Ti₂InN in P6₃/mmc
functional: DFT-r2SCAN
crystal density: 6.52 g/cc
energy relative to competing phases: -52 meV atom⁻¹
energy of cohesion: 5.35 eV atom⁻¹
electronic density of states at the Fermi level N(E_F): 0.54 per eV per atom
lab value: density 6.54 g/cm³ (hexagonal, X-ray density)

ZnIn₂SnAs₄ in I4̄2m
functional: r2SCAN+rVV10
crystal density: 5.58 g/cc
energy relative to competing phases: 6 meV atom⁻¹
energy of cohesion: 3.13 eV atom⁻¹

BaRh₂Ge₂ in I4/mmm
functional: DFT-r2SCAN
crystal density: 7.58 g/cc
energy relative to competing phases: -102 meV atom⁻¹
energy of cohesion: 4.96 eV atom⁻¹
electronic density of states at the Fermi level N(E_F): 0.22 per eV per atom

Zn4SeS3 in Pmn21
functional: DFT-r2SCAN
crystal density: 4.46 g/cc
energy relative to competing phases: 7 meV atom⁻¹
energy of cohesion: 3.10 eV atom⁻¹

Ba₂ZnTeO₆ in Fm3̄m
functional: DFT-r2SCAN
crystal density: 6.92 g/cc
energy relative to competing phases: -42 meV atom⁻¹
energy of cohesion: 4.69 eV atom⁻¹

RbAg₃Te₂ in P1̄, ISPIN = 1
functional: r2SCAN+rVV10
crystal density: 6.55 g/cc
energy of cohesion: 3.01 eV atom⁻¹

CuIn₃P₂Te₂ in P4̄m2
functional: r2SCAN+rVV10
crystal density: 5.46 g/cc
energy relative to competing phases: 12 meV atom⁻¹
energy of cohesion: 3.35 eV atom⁻¹

olivine magnesium manganese silicate
functional: r2SCAN+U
crystal density: 3.68 g/cc
energy relative to competing phases: -5 meV atom⁻¹